{"formula": "SrH2O2", "sg": "Pnma", "case": "K substituting for Sr, 1 in 8", "xc": "HISS", "calculated max. energy gap near EF [eV]": 5.838, "calculated occupied-unoccupied gap [eV]": 0.553, "M_tot per cell [μB]": 1, "highest spin moment of any atom [μB]": 0.214}
{"formula": "MgCdZn2O4", "sg": "Pmm2", "case": "neutral O vacancy (next to 2 Mg and 2 Zn), 32-atom cell", "xc": "DD-r²SCANH", "calculated max. energy gap near EF [eV]": 2.905, "calculated occupied-unoccupied gap [eV]": 2.905}